{"formula": "otherwise H-covered Si(110)", "case": "band of the bend of SiH bonded to three Si (the higher in wavenumber of 2 such; one mode per cell) at the reacting site before the step SiH3CH3(g) → SiH2CH3* + H* (at two bonded surface atoms (bare Si and bare Si)), 1.3 nm² cell", "xc": "GGA-PBEsol", "remark": "not checked against measurements", "integrated IR absorption intensity per cell, polarised along the surface normal [km/mol]": 0.2}
{"formula": "amorphous SiO₂ with 4.1 OH/nm²", "case": "band of the antisymmetric Si-O stretch of O bonded to two Si (mixed with the rock of CH3 bonded to N; one mode per cell) at the reacting site after the step O-H* + SiMe3(NMe2) → O-SiMe2(NMe2)* + CH4, cell covering 1.5 square nanometres", "xc": "GGA-PBEsol", "remark": "not checked against measurements; one small patch, and a learned potential made the glass; the product may have lower forms; rough, from few k-points", "total in-plane IR intensity per cell (both components added) [km/mol]": 410}